| Crystal | Symmetry | Functional | B0 [GPa] |
|---|---|---|---|
| trigonal K₅Na₂Ca₂Te₃ | P-3m1 | r2SCAN+rVV10 | 9 |
| monoclinic Cs₂ZrTe₃ | P2₁/c | DFT (r2SCAN) | 15 |
| LiAl | Pmma | DFT (r2SCAN) | 42 |
| triclinic Sc₉Ti₄N₁₄ | P-1 | DFT (r2SCAN) | 209 |
| tetragonal Sr₃LaSi₈ | P-4m2 | DFT (r2SCAN) | 64 |
| trigonal PbBi₂ | P-3m1 | r2SCAN+rVV10 | 47 |
| Sn2SbSe | R-3m | DFT (r2SCAN) | 55 |
| orthorhombic silicon diarsenide | - | DFT (r2SCAN) | 18 |
| InSb2Se4Cl | C2/m | DFT (r2SCAN) | 23 |
| KIr2O4 | P21/m | DFT (r2SCAN) | 84 |
| cubic V₂MnOs | Fm-3m | DFT (r2SCAN) | 171 |
| tetragonal TaVO₄ | I4₁md | r2SCAN+U | 231 |